formula, theory, remark, 0 K thermochemical threshold energy [eV]
gas-phase ion-pair formation e⁻ + Hf(NMe2)3(OEt) → Hf(NMe2)2(OEt)⁺ + NMe2⁻ + e⁻, r2SCAN-D4//ωB97X-D3(BJ), not checked against measurements, 8.85